With HSE06@PBE, we obtain for Ag$_{2}$In$_{4}$LiNaS$_{8}$ (C2) (+4.5% (001) biaxial strain) a calculated VBM–CBM gap of 1.94 eV.